Computed values

trimagnesium diantimonide (space group P3̄m1) by r2SCAN+rVV10 → effective hole mass m_h* along the direction of largest mass 1.08 m₀, vertical energy spacing from the valence band edge to the next band below 0.42 eV, minimum CB to CB+1 separation ΔE_min around the CBM 0.95 eV, smallest energy separation to the next band among states near the valence band maximum 0.33 eV, limited electron density-of-states effective mass 0.69 m₀ [measured: hole mass 0.57 m_e (approximate)]
LiSrSb (space group Pnma) by r2SCAN → effective hole mass m_h* along the direction of largest mass 0.80 m₀, vertical energy spacing from the valence band edge to the next band below 0.15 eV, minimum CB to CB+1 separation ΔE_min around the CBM 0.45 eV, smallest energy separation to the next band among states near the valence band maximum 0.10 eV, direction-averaged effective mass of electrons or holes, whichever is heavier (r2SCAN) 0.44 m₀
NaCa3Ag2P3 (space group Amm2) by r2SCAN → effective hole mass m_h* along the direction of largest mass 1.18 m₀, vertical energy spacing from the valence band edge to the next band below 0.51 eV, minimum CB to CB+1 separation ΔE_min around the CBM 0.58 eV, smallest energy separation to the next band among states near the valence band maximum 0.44 eV, average effective mass of the heavier carrier 0.27 m₀
Tl₃OBr (space group P6₃/mmc) by r2SCAN+rVV10 → effective hole mass m_h* along the direction of largest mass 0.88 m₀, vertical energy spacing from the valence band edge to the next band below 0.51 eV, minimum CB to CB+1 separation ΔE_min around the CBM 0.31 eV, smallest energy separation to the next band among states near the valence band maximum 0.42 eV, energy of the lowest opposite-spin conduction state above the conduction band minimum 0.00 eV, energy separation between the VBM and the opposite-spin valence band edge 0.00 eV
MgGa₂Ge₂O₈ (space group P3̄) by r2SCAN → effective hole mass m_h* along the direction of largest mass 40.06 m₀, vertical energy spacing from the valence band edge to the next band below 0.50 eV, minimum CB to CB+1 separation ΔE_min around the CBM 2.40 eV, smallest energy separation to the next band among states near the valence band maximum 0.19 eV, energy of the lowest opposite-spin conduction state above the conduction band minimum 0.00 eV, energy separation between the VBM and the opposite-spin valence band edge 0.00 eV
Bi₃O₂S₂Cl (space group P4/nmm) by r2SCAN+rVV10 → effective hole mass m_h* along the direction of largest mass 11.79 m₀, vertical energy spacing from the valence band edge to the next band below 0.12 eV, minimum CB to CB+1 separation ΔE_min around the CBM 0.00 eV, smallest energy separation to the next band among states near the valence band maximum 0.00 eV, mean valence-band hole mass parallel to the layers 0.13 m₀
ordered Ge₀.₅Si₀.₅As (space group P6₃/mmc) by r2SCAN+rVV10 → effective hole mass m_h* along the direction of largest mass 0.868 m₀, vertical energy spacing from the valence band edge to the next band below 0.89 eV, average effective mass of the heavier carrier 0.28 m₀, contrast between the preferred directions of electrons and holes 8.6
In₃Te₄Cl (space group Cm) by r2SCAN+rVV10 → effective hole mass m_h* along the direction of largest mass 5.99 m₀, vertical energy spacing from the valence band edge to the next band below 1.34 eV, minimum CB to CB+1 separation ΔE_min around the CBM 0.57 eV, smallest energy separation to the next band among states near the valence band maximum 0.93 eV, energy of the lowest opposite-spin conduction state above the conduction band minimum 0.00 eV, energy separation between the VBM and the opposite-spin valence band edge 0.00 eV
Mg₂InTe₂I₃ (space group P3m1) by r2SCAN+rVV10 (remark: or more) → effective hole mass m_h* along the direction of largest mass 50 m₀
Ag₃CuS₂ (space group Pmmn) by r2SCAN → effective hole mass m_h* along the direction of largest mass 2.51 m₀, vertical energy spacing from the valence band edge to the next band below 0.44 eV, average effective mass of the heavier carrier 0.57 m₀
RbTlBi2S4 (space group C2) by r2SCAN → effective hole mass m_h* along the direction of largest mass 1.03 m₀, vertical energy spacing from the valence band edge to the next band below 0.82 eV, minimum CB to CB+1 separation ΔE_min around the CBM 0.24 eV, smallest energy separation to the next band among states near the valence band maximum 0.60 eV, energy of the lowest opposite-spin conduction state above the conduction band minimum 0.00 eV, energy separation between the VBM and the opposite-spin valence band edge 0.00 eV
LiBiO₂ (space group Pmn2₁) by r2SCAN → effective hole mass m_h* along the direction of largest mass 28.66 m₀, vertical energy spacing from the valence band edge to the next band below 0.00 eV, minimum CB to CB+1 separation ΔE_min around the CBM 0.00 eV, smallest energy separation to the next band among states near the valence band maximum 0.00 eV
lithium tellurite (space group P2₁/c) by r2SCAN+rVV10 → effective hole mass m_h* along the direction of largest mass 4.02 m₀, vertical energy spacing from the valence band edge to the next band below 0.40 eV, minimum CB to CB+1 separation ΔE_min around the CBM 0.00 eV, smallest energy separation to the next band among states near the valence band maximum 0.20 eV, energy of the lowest opposite-spin conduction state above the conduction band minimum 0.00 eV, energy separation between the VBM and the opposite-spin valence band edge 0.00 eV
ordered MnSe₀.₅S₀.₅ (space group P6̄m2) by r2SCAN → effective hole mass m_h* along the direction of largest mass 0.66 m₀, vertical energy spacing from the valence band edge to the next band below 0.00 eV, minimum CB to CB+1 separation ΔE_min around the CBM 1.26 eV, smallest energy separation to the next band among states near the valence band maximum 0.00 eV
LaCd₂SbO₆ (space group R3) by r2SCAN → effective hole mass m_h* along the direction of largest mass 6.97 m₀, vertical energy spacing from the valence band edge to the next band below 0.19 eV, minimum CB to CB+1 separation ΔE_min around the CBM 2.66 eV, smallest energy separation to the next band among states near the valence band maximum 0.00 eV
AuAlO₂ (space group I4̄m2) by r2SCAN (remark: or more) → effective hole mass m_h* along the direction of largest mass 50 m₀
BaCu2O2 (space group I41/amd) by r2SCAN → effective hole mass m_h* along the direction of largest mass 4.26 m₀, vertical energy spacing from the valence band edge to the next band below 0.15 eV, minimum CB to CB+1 separation ΔE_min around the CBM 0.65 eV, smallest energy separation to the next band among states near the valence band maximum 0.07 eV
CaIn2P2 (space group R-3m) by r2SCAN → effective hole mass m_h* along the direction of largest mass 0.81 m₀, vertical energy spacing from the valence band edge to the next band below 1.04 eV, minimum CB to CB+1 separation ΔE_min around the CBM 0.40 eV, smallest energy separation to the next band among states near the valence band maximum 0.95 eV, average effective mass of the heavier carrier 0.28 m₀
BaMn2Bi2 (space group I4/mmm) by r2SCAN → effective hole mass m_h* along the direction of largest mass 2.04 m₀, vertical energy spacing from the valence band edge to the next band below 0.28 eV, minimum CB to CB+1 separation ΔE_min around the CBM 0.00 eV, smallest energy separation to the next band among states near the valence band maximum 0.21 eV
Na2Sn2O3 (space group Pmn21) by r2SCAN → effective hole mass m_h* along the direction of largest mass 3.13 m₀, vertical energy spacing from the valence band edge to the next band below 1.62 eV, minimum CB to CB+1 separation ΔE_min around the CBM 0.00 eV, smallest energy separation to the next band among states near the valence band maximum 1.39 eV, average effective mass of the heavier carrier 0.61 m₀
spinel HgAl₂S₄ by r2SCAN → effective hole mass m_h* along the direction of largest mass 0.70 m₀, vertical energy spacing from the valence band edge to the next band below 0.00 eV, minimum CB to CB+1 separation ΔE_min around the CBM 0.37 eV, smallest energy separation to the next band among states near the valence band maximum 0.00 eV
TlInCl2 (space group Amm2) by r2SCAN+rVV10 → effective hole mass m_h* along the direction of largest mass 3.20 m₀, vertical energy spacing from the valence band edge to the next band below 1.90 eV, minimum CB to CB+1 separation ΔE_min around the CBM 0.96 eV, smallest energy separation to the next band among states near the valence band maximum 1.73 eV
GaSn₂I₅ (space group I4/mcm) by r2SCAN+rVV10 → effective hole mass m_h* along the direction of largest mass 1.72 m₀, vertical energy spacing from the valence band edge to the next band below 0.31 eV, minimum CB to CB+1 separation ΔE_min around the CBM 0.52 eV, smallest energy separation to the next band among states near the valence band maximum 0.00 eV
CuHgAlS3 (space group Pmm2) by a calculation of effective masses (r2SCAN on HSE06's structure, without spin-orbit coupling) (remark: or more) → effective hole mass m_h* along the direction of largest mass 50 m₀
Li5SbSe (space group P4/mmm) by r2SCAN → effective hole mass m_h* along the direction of largest mass 8.37 m₀, vertical energy spacing from the valence band edge to the next band below 1.12 eV, minimum CB to CB+1 separation ΔE_min around the CBM 0.55 eV, smallest energy separation to the next band among states near the valence band maximum 1.04 eV, energy of the lowest opposite-spin conduction state above the conduction band minimum 0.00 eV, energy separation between the VBM and the opposite-spin valence band edge 0.00 eV
CrPS (space group Pmn21) by r2SCAN+rVV10 → effective hole mass m_h* along the direction of largest mass 0.94 m₀, vertical energy spacing from the valence band edge to the next band below 0.49 eV, minimum CB to CB+1 separation ΔE_min around the CBM 0.00 eV, smallest energy separation to the next band among states near the valence band maximum 0.29 eV
Sc₂Pt₂SnTe (space group P4̄m2) by r2SCAN → effective hole mass m_h* along the direction of largest mass 0.50 m₀, vertical energy spacing from the valence band edge to the next band below 0.00 eV, minimum CB to CB+1 separation ΔE_min around the CBM 0.05 eV, smallest energy separation to the next band among states near the valence band maximum 0.00 eV, direction-averaged effective mass of electrons or holes, whichever is heavier (r2SCAN) 0.80 m₀, e–h directional contrast at the r²SCAN level 8.5
lithium hydroselenide (space group Ama2) by r2SCAN → effective hole mass m_h* along the direction of largest mass 1.77 m₀, vertical energy spacing from the valence band edge to the next band below 0.69 eV, minimum CB to CB+1 separation ΔE_min around the CBM 0.27 eV, smallest energy separation to the next band among states near the valence band maximum 0.59 eV
Mg₂CdAs₂ (space group P3̄m1) by r2SCAN+rVV10 → effective hole mass m_h* along the direction of largest mass 1.76 m₀, vertical energy spacing from the valence band edge to the next band below 0.50 eV, minimum CB to CB+1 separation ΔE_min around the CBM 1.55 eV, smallest energy separation to the next band among states near the valence band maximum 0.24 eV, average effective mass of the heavier carrier 0.43 m₀
LiMnSb (space group P4/nmm) by r2SCAN+rVV10 → effective hole mass m_h* along the direction of largest mass 3.24 m₀, vertical energy spacing from the valence band edge to the next band below 0.00 eV, minimum CB to CB+1 separation ΔE_min around the CBM 0.00 eV, smallest energy separation to the next band among states near the valence band maximum 0.00 eV
In₃ICl₂ (space group Cmcm) by r2SCAN+rVV10 → effective hole mass m_h* along the direction of largest mass 14.79 m₀, vertical energy spacing from the valence band edge to the next band below 0.71 eV, minimum CB to CB+1 separation ΔE_min around the CBM 0.26 eV, smallest energy separation to the next band among states near the valence band maximum 0.43 eV, mean valence-band hole mass parallel to the layers 0.34 m₀
chromic chloride (space group P6₃/mcm) by r2SCAN+rVV10 → effective hole mass m_h* along the direction of largest mass 15.18 m₀, vertical energy spacing from the valence band edge to the next band below 0.00 eV, minimum CB to CB+1 separation ΔE_min around the CBM 0.00 eV, smallest energy separation to the next band among states near the valence band maximum 0.00 eV